DFT results

trigonal Ni3AgCu2 [P3m1, #156]; mBEEF; net magnetic moment: 0.3 μB/atom
orthorhombic Al7N3P3As [Imm2, #44], fixed Ga7N3P3As cell; DFT-r2SCAN; calculated band gap: 0.4 eV
Ga3B2As5 [Imm2]; B1WC; calculated band gap: 1.4 eV
In3VO7 [R3m], +2% biaxial strain in the (0001) plane, other dimensions held; HSE06+BSE; binding energy of the lowest direct exciton: 1.237 eV; energy of the lowest bright exciton: 3.384 eV; refractive index at 589 nm with excitons: 2.061
monoclinic AgFe2GaTe4 [C2, #5]; DFT-r2SCAN; density of states within about 0.4 eV of the Fermi level: 0.436 states/eV per atom; spin polarisation near the Fermi level: -45.82 %; largest spin moment on one atom: 3.273 μB
trigonal CoPdAu2In [P3m1, #156], uniaxially strained by -1% along [0001]; DFT-HSE06; density of states within about 0.4 eV of the Fermi level: 0.360 states/eV per atom; largest spin moment on one atom: 2.147 μB; energy relative to the unstrained cell: 0.906 meV/atom; uniaxial stress, positive in tension: -1.614 GPa
orthorhombic copper germanium selenide [Fdd2, #43], at p = 2 GPa; optB88-vdW; density of states within about 0.4 eV of the Fermi level: 0.154 states/eV per atom
orthorhombic B8P6SbAs [Amm2, #38], under uniaxial strain of -3.6% in the [001] direction, other dimensions fixed; DFT-r2SCAN; calculated smallest direct gap: 0.993 eV